Task: estimate the harmonic transition-state theory on r2SCAN+rVV10//rev-vdW-DF2 result for BI₃* → BI₂* + I* on Mo(321) (remark: the same calculation in rev-vdW-DF2 missed its lab check on barriers; the saddle is mainly another motion than the bond's breaking; a reactant or product has no intact minimum; further bonds break past the saddle).
Answer: log₁₀ of the surface reaction probability per collision from the gas phase at 300 °C 0.0

Q: What does harmonic transition-state theory on optB88-vdW//rev-vdW-DF2 give for the reaction Ru(cymene)(tmm)* → Ru(cyclo[C(CH(CH3)2)CHCHC(CH2)CHCH])(tmm)* + H* on Ru(0001) precovered with 3.8 NH per nm² (1.59 nm² cell, cymene: p-cymene, tmm: trimethylenemethane) (remark: the same calculation in rev-vdW-DF2 missed its lab check on clean surfaces' barriers; any barrier to entering the layer is left out; may be too fast, as any rise to the separated fragments isn't counted)?
A: The log10 of the reactive sticking coefficient at 300 °C, neglecting site blocking by the layer is 0.0.

Task: estimate the harmonic transition-state theory on rev-vdW-DF2 result for the reaction CH3CH(CH3)OH* → CH3CH(CH3)O* + H* on Ir(111) precovered with 7.8 Cl per nm² (1.03 nm² cell) (remark: this method missed its lab check on clean surfaces' barriers; the barrier may be too high, as the path starts above the reactants' lowest state; the search may have missed a lower arrangement of the layer; may be too fast, as any rise to the separated fragments isn't counted).
Answer: log10 of the reactive sticking coefficient at 300 °C, neglecting site blocking by the layer -10.9

Q: What does harmonic transition-state theory on RPBE//rev-vdW-DF2 give for the reaction Rh(EtCp)(cod)* → Rh(EtCp)* + cod* on Rh(211) precovered with 1.1 (EtCp) per nm² (1.78 nm² cell, cod: 1,5-cyclooctadiene) (remark: DFT didn't follow the whole path; may be too fast, as any rise to the separated fragments isn't counted)?
A: The log10 of the reactive sticking coefficient at 300 °C, neglecting site blocking by the layer is -19.0.